Relaxed structures from a DFT study of these cases:
- F on N's site with added H near the interface of Si3N4 on the polar faces of GaN
- F on N's site near the interface of Si3N4 on the polar faces of GaN

They can include metastable forms and reference structures, such as a clean host or a free molecule. Learned potentials proposed many of the starting structures, and made any amorphous part.

A periodic cell (FGa75H22N145Si50, charge +1), relaxed in r2SCAN:
293
Lattice="11.4786 0 0 -0.4415 11.4701 0 -0.2932 -0.2245 23.9293" pbc="T T T"
H 7.269 10.277 0.03
N 10.162 1.221 0.448
N 0.033 6.624 0.551
N 9.185 4.397 0.69
N 1.686 0.42 0.846
N 6.995 1.951 0.796
N 3.838 2.705 0.842
N 0.763 3.558 0.841
N 6.132 4.972 0.77
N 2.167 8.848 0.845
N 10.54 9.626 0.795
N 4.303 11.082 0.786
N 3.055 5.77 0.87
N 8.306 7.347 0.935
N 5.267 8.072 0.9
N 7.424 10.391 1.02
Ga 8.739 2.486 1.25
Ga 9.237 10.96 1.332
Ga 6.534 0.259 1.45
Ga 0.405 1.67 1.362
Ga 5.693 3.158 1.405
Ga 10.953 4.868 1.424
Ga 4.751 6.256 1.417
Ga 1.783 7.021 1.377
Ga 10.135 7.831 1.359
Ga 0.84 10.173 1.4
Ga 3.372 0.891 1.458
Ga 2.584 4.078 1.468
Ga 7.847 5.551 1.465
Ga 3.918 9.328 1.501
Ga 7 8.603 1.57
N 0.357 1.728 3.341
N 8.8 2.484 3.266
N 10.972 4.824 3.344
N 10.104 7.833 3.322
N 9.223 10.917 3.315
N 6.538 0.176 3.407
N 3.473 0.931 3.409
N 5.654 3.24 3.364
N 2.571 3.991 3.41
N 7.876 5.534 3.385
N 4.812 6.309 3.388
N 1.687 7.079 3.365
N 3.911 9.349 3.423
N 0.811 10.109 3.378
N 7.004 8.597 3.474
Ga 1.681 0.436 3.993
Ga 10.095 1.218 3.994
Ga 7.015 1.978 3.951
Ga 3.899 2.719 4.022
Ga 0.804 3.497 3.998
Ga 9.217 4.247 3.97
Ga 6.096 5.012 4.005
Ga 3.021 5.796 3.983
Ga -0.058 6.594 4.032
Ga 8.352 7.321 4.025
Ga 2.123 8.85 4.03
Ga 10.53 9.624 3.999
Ga 7.458 10.406 4.023
Ga 5.234 8.071 4.07
Ga 4.346 11.144 4.057
N 7.011 1.964 5.925
N 9.229 4.244 5.917
N 6.099 5.007 5.942
N 1.687 0.438 5.97
N 10.1 1.196 5.962
N 3.896 2.723 5.974
N 0.81 3.495 5.957
N 3.014 5.794 5.952
N -0.078 6.578 5.988
N 8.34 7.317 5.967
N 5.236 8.082 6.013
N 2.133 8.863 5.983
N 10.525 9.612 5.972
N 7.459 10.382 5.986
N 4.345 11.144 6.004
Ga 7.879 5.511 6.518
Ga 6.563 0.188 6.595
Ga 3.447 0.949 6.618
Ga 0.383 1.717 6.623
Ga 8.768 2.468 6.572
Ga 5.671 3.218 6.571
Ga 2.578 4.008 6.593
Ga 10.983 4.776 6.586
Ga 4.782 6.279 6.586
Ga 1.707 7.074 6.598
Ga 7.02 8.589 6.616
Ga 3.897 9.359 6.614
Ga 0.808 10.133 6.63
Ga 9.222 10.89 6.623
Ga 10.073 7.849 6.66
N 7.86 5.457 8.423
N 8.768 2.458 8.526
N 5.657 3.194 8.522
N 11.004 4.788 8.545
N 4.785 6.269 8.538
N 1.712 7.085 8.549
N 6.556 0.171 8.562
N 3.451 0.949 8.581
N 0.398 1.719 8.604
N 2.581 4.007 8.558
N 10.037 7.864 8.644
N 7.02 8.576 8.59
N 3.896 9.349 8.564
N 0.816 10.137 8.612
N 9.226 10.889 8.598
Ga 9.217 4.261 9.088
Ga 6.114 4.97 9.117
Ga -0.064 6.602 9.145
Ga 5.227 8.058 9.113
Ga 10.098 1.214 9.196
Ga 6.999 1.963 9.17
Ga 3.898 2.737 9.205
Ga 0.838 3.51 9.235
Ga 3.011 5.788 9.186
Ga 2.138 8.854 9.226
Ga 7.455 10.384 9.184
Ga 4.33 11.135 9.174
Ga 1.716 0.441 9.285
Ga 8.258 7.178 9.265
Ga 10.548 9.66 9.306
N 9.225 4.343 11.013
N 10.079 1.267 11.137
N 7.004 1.981 11.143
N 6.122 4.946 11.068
N 3.032 5.799 11.14
N -0.009 6.669 11.079
N 5.227 8.036 11.073
N 4.299 11.107 11.13
N 3.91 2.775 11.171
N 0.836 3.555 11.237
N 2.166 8.85 11.198
N 7.418 10.461 11.175
N 1.78 0.504 11.285
F 8.737 8.313 11.339
Ga 7.88 5.734 11.446
N 10.705 9.893 11.37
Ga 10.964 4.893 11.635
Ga 6.897 8.686 11.625
Ga 6.488 0.212 11.729
Ga 8.781 2.591 11.672
Ga 4.829 6.213 11.676
Ga 3.935 9.303 11.75
Ga 3.542 1.01 11.843
Ga 5.684 3.229 11.765
Ga 1.752 7.047 11.829
Ga 0.361 1.747 11.856
Ga 2.609 4.055 11.92
Ga 10.514 8.089 11.907
Ga 9.155 11.041 11.884
Ga 1.045 10.214 12.036
H 0.211 1.542 13.391
H 3.937 1.184 13.478
N 8.934 2.999 13.519
N 8.132 5.866 13.471
N 6.135 -0.007 13.564
N 10.819 5.224 13.569
N 5.044 6.067 13.585
N 6.983 8.266 13.56
N 10.097 7.864 13.707
N 5.579 3.146 13.845
N 2.95 4.278 13.799
N 1.442 7.142 13.752
N 4.08 8.676 13.755
N 9.022 0.052 13.957
H -0.016 4.529 13.985
Si 9.148 4.629 14.002
H 6.964 9.199 13.972
N 1.61 9.85 13.979
H 6.549 3.375 14.086
Si 8.502 7.4 14.136
H 4.303 9.605 14.148
Si 5.423 7.544 14.233
Si -0.153 6.814 14.316
H 0.44 2.675 14.448
Si 4.56 4.617 14.353
Si 5.495 1.33 14.525
Si 2.397 8.361 14.504
H 9.329 11.047 14.514
Si 8.818 1.797 14.711
Si 6.969 11.309 14.683
N 0.545 3.421 15.142
N 7.225 1.461 15.286
Si 2.174 3.906 15.27
Si 0.894 10.621 15.261
N 1.51 0.828 15.506
N 9.196 4.389 15.68
N 10.666 10.665 15.675
N 3.378 2.732 15.838
N 8.476 7.861 15.831
N 4.636 0.435 15.898
N 10.082 1.876 15.906
N 5.702 7.661 15.909
N 6.607 10.172 15.893
N -0.365 6.779 16.04
Si 10.594 3.502 16.148
N 4.716 4.827 16.08
N 2.812 8.046 16.18
Si -0.119 0.831 16.284
Si 3.011 1.176 16.289
H 9.004 5.145 16.323
N 1.957 5.251 16.405
Si 7.055 8.59 16.465
Si 9.819 7.587 16.904
Si 4.377 7.927 16.926
N 1.286 10.036 16.896
Si 5.261 10.861 16.918
Si 4.545 3.334 16.982
H 6.417 2.048 17.05
Si 3.456 5.386 17.206
Si 0.509 5.739 17.181
Si -0.371 10.215 17.299
N 4.254 9.573 17.538
N 11.049 4.216 17.604
Si 2.505 9.173 17.614
N 5.694 2.343 17.713
H 6.811 6.048 17.837
N 2.585 1.355 17.93
N 10.302 8.923 17.933
N -0.156 0.331 17.999
N 9.392 6.442 18.086
N 4.079 6.687 18.104
N 6.852 0.107 18.159
N 3.502 3.994 18.194
N 7.095 8.764 18.158
H 2.039 0.616 18.347
N 0.606 6.744 18.601
H 8.73 2.136 18.666
Si 7.924 5.989 18.798
Si 2.676 2.729 18.944
Si 7.374 10.361 18.889
N 9.634 2.203 19.127
Si 10.053 3.88 19.055
Si 5.911 1.269 19.15
N 8.352 4.424 19.331
N 2.109 8.846 19.338
Si 10.359 0.688 19.429
Si 10.564 6.506 19.38
N 8.981 10.67 19.502
Si 10.111 9.294 19.648
Si 6.505 8.12 19.736
Si 4.282 6.267 19.837
N 4.979 -0.073 19.948
N 1.3 3.025 19.965
Si 1.607 7.264 19.957
N 3.821 2.291 20.119
N 10.926 4.968 20.074
N 5.43 4.893 20.169
N 2.569 5.856 20.274
N 7.502 6.855 20.251
N 9.898 7.768 20.319
N 4.896 7.918 20.274
N 6.642 9.752 20.32
N 6.406 2.466 20.364
Si 7.119 4.031 20.441
N 2.144 0.316 20.506
Si 1.122 4.646 20.62
N -0.026 9.887 20.593
Si 1.719 10.062 20.588
Si 3.779 0.732 20.8
Si 4.901 3.359 20.762
Si 4.779 9.733 20.81
N 10.99 0.931 21.137
Si 1.131 1.593 21.058
H -0.387 10.7 21.111
Si 8.698 7.367 21.48
H 0.163 8.228 21.53
N 0.705 7.364 21.569
N 3.138 9.873 21.677
Si 7.259 10.093 21.925
N 8.363 0.282 22.149
N 7.366 4.295 22.176
N 0.773 4.824 22.326
N 8.205 8.743 22.322
N 4.52 3.628 22.417
N 9.549 6.022 22.366
N 5.529 10.142 22.406
H 7.563 0.822 22.505
N 4.08 0.931 22.475
Si 9.804 1.251 22.509
N 1.677 2.295 22.539
N 10.123 3.026 22.524
H 5.497 6.113 22.569
Si -0.161 6.233 22.661
Si 8.971 4.389 22.844
Si 0.382 3.345 23.049
Si 5.789 4.715 22.951
Si 4.051 10.82 22.967
Si 3.429 2.397 23.052
H 10.178 9.389 23.703
H 5.014 7.904 23.81
H 1.929 8.623 23.752
H 7.957 7.275 23.854

A periodic cell (FGa75H22N145Si50, charge +1), relaxed in r2SCAN:
293
Lattice="11.4786 0 0 -0.4415 11.4701 0 -0.2932 -0.2245 23.9293" pbc="T T T"
H 7.271 10.278 0.029
N 10.164 1.222 0.446
N 0.034 6.624 0.549
N 9.185 4.397 0.689
N 1.688 0.421 0.845
N 6.995 1.952 0.795
N 3.838 2.706 0.842
N 0.764 3.559 0.839
N 6.132 4.973 0.769
N 2.17 8.849 0.842
N 10.543 9.626 0.792
N 4.304 11.083 0.787
N 3.057 5.771 0.867
N 8.307 7.347 0.934
N 5.269 8.073 0.898
N 7.426 10.392 1.019
Ga 8.741 2.487 1.248
Ga 9.239 10.961 1.328
Ga 6.535 0.259 1.447
Ga 0.407 1.671 1.359
Ga 5.694 3.159 1.403
Ga 10.954 4.869 1.421
Ga 4.752 6.258 1.414
Ga 1.785 7.023 1.373
Ga 10.137 7.832 1.356
Ga 0.844 10.173 1.397
Ga 3.374 0.893 1.458
Ga 2.585 4.08 1.466
Ga 7.848 5.552 1.462
Ga 3.921 9.329 1.5
Ga 7.002 8.604 1.567
N 0.362 1.73 3.339
N 8.804 2.484 3.263
N 10.977 4.825 3.341
N 10.109 7.834 3.319
N 9.227 10.918 3.311
N 6.542 0.177 3.405
N 3.478 0.933 3.408
N 5.657 3.242 3.362
N 2.575 3.994 3.409
N 7.88 5.535 3.383
N 4.816 6.312 3.386
N 1.694 7.08 3.362
N 3.916 9.351 3.421
N 0.817 10.109 3.374
N 7.009 8.598 3.471
Ga 7.019 1.979 3.947
Ga 1.685 0.438 3.989
Ga 10.1 1.219 3.99
Ga 3.903 2.721 4.02
Ga 0.809 3.498 3.995
Ga 9.222 4.247 3.964
Ga 6.098 5.014 4.002
Ga 3.027 5.798 3.982
Ga -0.051 6.595 4.027
Ga 8.357 7.322 4.02
Ga 2.128 8.851 4.028
Ga 10.535 9.627 3.993
Ga 7.463 10.408 4.019
Ga 5.239 8.073 4.067
Ga 4.35 11.145 4.056
N 7.016 1.965 5.921
N 9.238 4.242 5.911
N 6.103 5.01 5.94
N 1.692 0.44 5.966
N 10.107 1.196 5.957
N 3.902 2.726 5.972
N 0.821 3.496 5.954
N 3.025 5.797 5.952
N -0.066 6.579 5.982
N 8.348 7.317 5.963
N 5.245 8.085 6.01
N 2.141 8.864 5.982
N 10.533 9.616 5.965
N 7.465 10.384 5.981
N 4.35 11.145 6.003
Ga 7.887 5.508 6.506
Ga 6.569 0.188 6.593
Ga 3.452 0.951 6.614
Ga 0.389 1.718 6.619
Ga 8.773 2.465 6.563
Ga 5.676 3.219 6.566
Ga 2.587 4.013 6.593
Ga 10.992 4.776 6.577
Ga 4.79 6.287 6.589
Ga 1.718 7.076 6.597
Ga 10.086 7.852 6.644
Ga 7.028 8.591 6.612
Ga 3.907 9.358 6.615
Ga 0.816 10.136 6.624
Ga 9.227 10.891 6.62
N 7.872 5.449 8.412
N 8.774 2.45 8.518
N 5.662 3.197 8.519
N 11.016 4.787 8.538
N 4.8 6.283 8.545
N 1.725 7.086 8.549
N 6.561 0.17 8.558
N 3.454 0.955 8.575
N 0.404 1.723 8.601
N 2.594 4.018 8.56
N 10.062 7.869 8.626
N 7.041 8.575 8.584
N 3.91 9.346 8.565
N 0.826 10.139 8.606
N 9.231 10.89 8.593
Ga 9.234 4.246 9.067
Ga 6.117 4.973 9.104
Ga -0.05 6.601 9.134
Ga 5.256 8.071 9.136
Ga 10.106 1.212 9.193
Ga 7.003 1.962 9.163
Ga 3.903 2.739 9.205
Ga 0.852 3.512 9.231
Ga 3.03 5.799 9.196
Ga 8.293 7.192 9.226
Ga 2.148 8.857 9.222
Ga 7.459 10.381 9.194
Ga 4.332 11.138 9.167
Ga 1.722 0.443 9.281
Ga 10.557 9.667 9.295
N 9.247 4.31 11.004
N 10.089 1.269 11.135
N 7.001 1.999 11.137
N 6.147 4.962 11.071
N -0.017 6.667 11.07
N 5.27 8.068 11.092
N 4.287 11.116 11.114
N 3.913 2.782 11.169
N 0.854 3.563 11.238
N 3.058 5.823 11.156
N 2.165 8.852 11.193
N 7.416 10.515 11.169
N 1.771 0.499 11.276
Ga 7.934 5.735 11.288
F 8.659 8.338 11.268
N 10.69 9.88 11.36
Ga 10.974 4.886 11.619
Ga 6.466 0.239 11.716
Ga 8.781 2.575 11.67
Ga 4.865 6.246 11.696
Ga 3.935 9.309 11.746
Ga 5.683 3.24 11.763
Ga 1.744 7.057 11.827
Ga 6.867 8.813 11.797
Ga 3.531 1.011 11.853
Ga 0.371 1.749 11.851
Ga 2.627 4.072 11.921
Ga 10.446 8.074 11.856
Ga 9.154 11.047 11.882
Ga 1.032 10.204 12.031
H 0.212 1.554 13.387
N 6.096 -0.031 13.542
H 3.874 1.167 13.463
N 8.911 2.97 13.53
N 8.108 5.848 13.534
N 10.772 5.228 13.559
N 5.149 6.064 13.611
N 6.983 8.29 13.597
H 7.107 5.656 13.697
N 1.411 7.142 13.749
N 10.044 7.833 13.659
N 4.065 8.663 13.75
N 2.959 4.318 13.802
N 9.02 0.012 13.941
N 5.574 3.135 13.856
H -0.056 4.536 13.987
Si 9.17 4.572 14.033
N 1.598 9.841 13.976
H 6.551 3.331 14.099
Si 8.443 7.534 14.149
H 4.279 9.6 14.133
Si 5.486 7.615 14.222
Si -0.186 6.824 14.306
H 0.441 2.68 14.439
Si 4.566 4.632 14.367
Si 5.529 1.305 14.544
Si 2.389 8.352 14.504
H 9.321 10.997 14.498
Si 6.949 11.198 14.628
Si 8.809 1.731 14.705
N 0.535 3.438 15.121
N 7.223 1.39 15.255
Si 2.169 3.921 15.265
Si 0.894 10.615 15.262
N 1.5 0.825 15.502
N 9.19 4.369 15.704
N 10.664 10.648 15.677
N 3.357 2.742 15.837
N 4.63 0.445 15.9
N 10.082 1.858 15.891
N 5.698 7.652 15.92
N 8.477 7.887 15.852
N 6.58 10.179 15.924
N -0.385 6.784 16.031
N 4.715 4.828 16.091
Si 10.597 3.48 16.156
N 2.805 8.045 16.18
Si -0.125 0.814 16.282
Si 3.003 1.182 16.282
H 9.044 5.155 16.325
N 1.952 5.259 16.404
Si 7.036 8.604 16.458
Si 9.811 7.593 16.916
Si 4.374 7.928 16.923
N 1.287 10.039 16.899
Si 5.261 10.869 16.927
Si 4.531 3.332 16.983
H 6.41 2.048 17.058
Si 3.449 5.389 17.213
Si 0.502 5.743 17.174
Si -0.368 10.208 17.305
N 4.246 9.577 17.54
N 11.052 4.211 17.602
Si 2.505 9.174 17.616
N 5.684 2.347 17.715
H 6.806 6.047 17.839
N 2.581 1.355 17.927
N 10.307 8.921 17.946
N -0.16 0.326 17.998
N 9.389 6.437 18.088
N 4.068 6.692 18.108
N 6.849 0.118 18.174
N 3.491 3.994 18.196
N 7.09 8.767 18.161
H 2.051 0.608 18.349
N 0.6 6.744 18.596
H 8.712 2.136 18.697
Si 7.919 5.989 18.8
Si 2.668 2.727 18.944
Si 7.369 10.362 18.891
N 9.633 2.202 19.122
Si 10.049 3.88 19.055
Si 5.904 1.271 19.158
N 8.348 4.423 19.333
N 2.101 8.846 19.34
Si 10.356 0.685 19.428
Si 10.56 6.506 19.381
N 8.977 10.67 19.506
Si 6.501 8.122 19.732
Si 10.108 9.295 19.656
Si 4.277 6.271 19.839
N 4.973 -0.073 19.953
N 1.294 3.023 19.966
Si 1.602 7.264 19.954
N 3.816 2.291 20.118
N 10.924 4.968 20.073
N 5.425 4.895 20.169
N 2.563 5.855 20.274
N 7.496 6.856 20.253
N 9.894 7.767 20.321
N 4.892 7.92 20.277
N 6.638 9.752 20.323
N 6.4 2.47 20.367
Si 7.113 4.034 20.443
N 2.139 0.315 20.506
Si 1.12 4.646 20.619
N -0.031 9.886 20.605
Si 1.715 10.061 20.593
Si 3.773 0.732 20.802
Si 4.894 3.361 20.761
Si 4.777 9.733 20.812
N 10.986 0.931 21.136
Si 1.127 1.592 21.058
H -0.39 10.701 21.12
Si 8.693 7.367 21.481
H 0.161 8.227 21.529
N 0.701 7.362 21.566
N 3.134 9.872 21.681
Si 7.256 10.093 21.926
N 8.36 0.282 22.15
N 7.363 4.297 22.177
N 0.77 4.823 22.325
N 8.202 8.743 22.324
N 4.515 3.63 22.418
N 9.547 6.021 22.367
N 5.526 10.141 22.409
H 7.561 0.822 22.507
N 4.075 0.932 22.477
Si 9.801 1.251 22.508
N 1.674 2.294 22.539
N 10.12 3.026 22.523
H 5.493 6.114 22.569
Si -0.163 6.232 22.659
Si 8.969 4.389 22.843
Si 5.785 4.717 22.95
Si 0.379 3.345 23.048
Si 4.048 10.821 22.968
Si 3.426 2.398 23.052
H 1.934 8.625 23.749
H 10.182 9.39 23.7
H 5.016 7.907 23.808
H 7.959 7.276 23.852

A periodic cell (FGa75H22N145Si50, charge +1), relaxed in r2SCAN:
293
Lattice="11.4786 0 0 -0.4415 11.4701 0 -0.2932 -0.2245 23.9293" pbc="T T T"
H 7.246 10.301 0.03
N 10.164 1.238 0.45
N 0.037 6.636 0.551
N 9.189 4.41 0.693
N 1.69 0.44 0.845
N 6.999 1.972 0.805
N 3.845 2.72 0.844
N 0.767 3.572 0.843
N 6.138 4.988 0.771
N 2.173 8.864 0.832
N 10.542 9.641 0.788
N 4.308 11.097 0.786
N 3.063 5.783 0.871
N 8.309 7.362 0.937
N 5.271 8.086 0.901
N 7.422 10.409 1.019
Ga 8.744 2.505 1.252
Ga 9.236 10.98 1.317
Ga 6.534 0.28 1.448
Ga 0.406 1.685 1.361
Ga 5.696 3.178 1.409
Ga 10.956 4.881 1.421
Ga 4.758 6.268 1.414
Ga 1.79 7.037 1.363
Ga 10.139 7.846 1.352
Ga 0.846 10.189 1.383
Ga 3.377 0.907 1.454
Ga 2.587 4.091 1.464
Ga 7.851 5.567 1.464
Ga 3.921 9.345 1.492
Ga 7.004 8.621 1.568
N 0.358 1.748 3.341
N 8.8 2.513 3.276
N 10.969 4.84 3.344
N 10.108 7.855 3.321
N 9.223 10.947 3.301
N 6.537 0.204 3.405
N 3.477 0.954 3.407
N 5.657 3.267 3.372
N 2.571 4.009 3.409
N 7.879 5.558 3.39
N 4.818 6.324 3.389
N 1.697 7.099 3.352
N 3.913 9.371 3.414
N 0.818 10.131 3.361
N 7.006 8.62 3.477
Ga 1.685 0.458 3.983
Ga 10.094 1.245 3.993
Ga 7.016 2.004 3.956
Ga 3.902 2.741 4.022
Ga 0.804 3.516 3.995
Ga 9.215 4.274 3.982
Ga 6.103 5.035 4.016
Ga 3.025 5.813 3.976
Ga -0.045 6.608 4.01
Ga 8.354 7.342 4.021
Ga 2.124 8.871 4.017
Ga 10.535 9.659 3.97
Ga 7.46 10.439 4.006
Ga 5.228 8.09 4.056
Ga 4.348 11.165 4.053
N 7.009 1.996 5.932
N 9.216 4.284 5.942
N 3.019 5.812 5.947
N 10.533 9.664 5.937
N 1.689 0.467 5.961
N 10.093 1.232 5.963
N 3.899 2.75 5.974
N 0.805 3.52 5.955
N 6.114 5.037 5.963
N -0.059 6.588 5.961
N 8.343 7.354 5.983
N 5.223 8.101 5.997
N 2.131 8.886 5.971
N 7.458 10.427 5.967
N 4.348 11.167 6
Ga 6.56 0.222 6.598
Ga 3.449 0.973 6.614
Ga 0.382 1.741 6.62
Ga 8.762 2.499 6.585
Ga 5.669 3.245 6.583
Ga 2.574 4.028 6.591
Ga 10.981 4.798 6.59
Ga 7.877 5.549 6.551
Ga 4.78 6.3 6.591
Ga 1.717 7.097 6.588
Ga 10.126 7.893 6.572
Ga 6.991 8.646 6.559
Ga 3.892 9.383 6.607
Ga 0.815 10.164 6.617
Ga 9.221 10.922 6.615
N 8.755 2.513 8.544
N 5.657 3.236 8.532
N 7.865 5.575 8.524
N 4.777 6.282 8.54
N 1.715 7.106 8.538
N 10.124 7.924 8.537
N 6.982 8.644 8.539
N 6.554 0.204 8.566
N 3.452 0.97 8.569
N 0.389 1.741 8.596
N 2.568 4.021 8.552
N 10.985 4.81 8.553
N 3.895 9.367 8.552
N 0.824 10.162 8.595
N 9.217 10.92 8.589
Ga 8.341 7.376 8.94
Ga 9.204 4.309 9.134
Ga -0.051 6.617 9.13
Ga 5.208 8.073 9.123
Ga 10.09 1.249 9.196
Ga 6.987 1.996 9.186
Ga 3.887 2.752 9.211
Ga 0.827 3.527 9.242
Ga 6.094 5.004 9.172
Ga 2.995 5.799 9.181
Ga 2.141 8.876 9.229
Ga 7.446 10.417 9.195
Ga 4.324 11.151 9.176
Ga 1.715 0.462 9.276
Ga 10.562 9.714 9.295
F 8.712 8.338 10.762
N 10.081 1.306 11.133
N 9.172 4.372 11.06
N 6.021 4.886 11.113
N 2.934 5.781 11.13
N -0.082 6.684 11.059
N 5.195 7.988 11.054
N 4.293 11.102 11.116
N 6.985 2.006 11.155
N 3.847 2.743 11.167
N 0.795 3.565 11.24
N 2.175 8.853 11.191
N 7.48 10.617 11.166
N 1.736 0.478 11.25
N 10.668 9.88 11.374
Ga 6.445 0.251 11.74
Ga 8.766 2.586 11.709
Ga 10.933 4.906 11.667
Ga 7.769 5.523 11.737
Ga 4.695 6.172 11.705
Ga 6.959 7.702 11.682
H 7.241 9.78 11.686
Ga 5.601 3.172 11.794
Ga 1.687 7.073 11.819
Ga 10.358 8.078 11.845
Ga 3.976 9.292 11.766
Ga 3.486 0.972 11.874
Ga 0.365 1.75 11.853
Ga 2.568 4.037 11.935
Ga 9.209 11.1 11.932
Ga 1.029 10.187 12.036
H 3.725 1.096 13.446
H 0.231 1.515 13.386
N 6.997 8.237 13.53
N 6.114 0.02 13.564
N 8.968 2.939 13.56
N 10.803 5.193 13.6
N 4.998 6.098 13.595
N 9.991 7.792 13.637
N 8.076 5.728 13.685
N 1.398 7.145 13.738
N 4.077 8.685 13.743
N 2.951 4.272 13.801
N 5.576 3.12 13.881
N 9.055 -0.006 13.95
H -0.003 4.519 14.005
N 1.603 9.832 13.969
H 6.553 3.38 14.073
Si 9.166 4.548 14.115
H 4.283 9.618 14.135
Si 8.395 7.378 14.164
Si 5.494 7.604 14.195
Si -0.203 6.812 14.292
Si 4.556 4.64 14.367
H 0.462 2.645 14.47
Si 2.399 8.343 14.489
H 9.345 10.965 14.517
Si 5.624 1.338 14.617
Si 6.978 11.183 14.626
Si 8.861 1.716 14.736
N 0.562 3.394 15.16
N 7.283 1.374 15.301
Si 2.184 3.9 15.278
Si 0.916 10.598 15.266
N 1.536 0.803 15.516
N 10.689 10.634 15.682
N 9.223 4.299 15.777
N 4.673 0.459 15.918
N 10.121 1.824 15.926
N 3.383 2.737 15.853
N 5.71 7.647 15.898
N 8.477 7.855 15.853
N 6.604 10.164 15.917
N -0.382 6.78 16.026
N 4.717 4.833 16.091
Si 10.639 3.445 16.2
N 2.821 8.035 16.167
Si -0.083 0.792 16.299
Si 3.034 1.176 16.292
H 9.047 5.085 16.39
N 1.961 5.256 16.398
Si 7.051 8.584 16.453
Si 9.809 7.579 16.909
Si 4.39 7.92 16.902
N 1.304 10.015 16.901
Si 5.287 10.858 16.928
Si 4.55 3.342 16.993
H 6.447 2.073 17.083
Si 3.454 5.393 17.209
Si 0.513 5.744 17.171
Si -0.349 10.184 17.308
N 4.264 9.568 17.529
N -0.38 4.203 17.633
Si 2.527 9.159 17.615
N 5.709 2.363 17.729
H 6.823 6.035 17.845
N 2.601 1.352 17.935
N 10.308 8.908 17.945
N -0.127 0.302 18.014
N 9.406 6.425 18.095
N 4.078 6.696 18.104
N 6.864 0.114 18.175
N 3.502 4.001 18.202
N 7.097 8.763 18.159
H 2.062 0.608 18.352
N 0.615 6.747 18.597
H 8.75 2.135 18.677
Si 7.936 5.981 18.806
Si 2.68 2.73 18.946
Si 7.383 10.357 18.89
N 9.662 2.198 19.124
Si 10.076 3.88 19.07
Si 5.921 1.27 19.16
N 8.369 4.417 19.347
N 2.122 8.846 19.344
Si 10.377 0.677 19.43
Si 10.576 6.508 19.383
N 8.99 10.667 19.509
Si 6.513 8.12 19.73
Si 10.119 9.291 19.653
Si 4.29 6.271 19.834
N 4.987 -0.072 19.956
N 1.309 3.025 19.975
Si 1.617 7.265 19.954
N 3.829 2.295 20.122
N 10.941 4.976 20.088
N 5.44 4.896 20.171
N 2.578 5.857 20.278
N 7.509 6.855 20.255
N 9.907 7.766 20.325
N 4.904 7.919 20.278
N 6.651 9.749 20.325
N 6.414 2.466 20.379
Si 7.128 4.03 20.448
N 2.152 0.317 20.514
Si 1.138 4.651 20.625
N -0.017 9.885 20.601
Si 1.729 10.062 20.592
Si 3.786 0.737 20.802
Si 4.908 3.363 20.764
Si 4.79 9.732 20.813
N 10.999 0.931 21.145
Si 1.14 1.594 21.064
H -0.377 10.696 21.121
Si 8.703 7.369 21.481
H 0.175 8.232 21.529
N 0.714 7.367 21.57
N 3.147 9.874 21.684
Si 7.27 10.093 21.926
N 8.372 0.284 22.151
N 7.372 4.301 22.183
N 0.785 4.83 22.333
N 8.215 8.744 22.33
N 4.525 3.638 22.42
N 9.555 6.026 22.372
N 5.539 10.145 22.412
H 7.569 0.826 22.493
N 4.088 0.94 22.478
Si 9.81 1.259 22.505
N 1.684 2.3 22.546
N 10.128 3.034 22.526
H 5.503 6.124 22.569
Si -0.154 6.238 22.657
Si 8.977 4.396 22.845
Si 5.794 4.726 22.949
Si 0.388 3.352 23.05
Si 4.06 10.828 22.965
Si 3.436 2.406 23.052
H 1.939 8.638 23.739
H 10.174 9.398 23.696
H 5.021 7.917 23.81
H 7.96 7.294 23.855
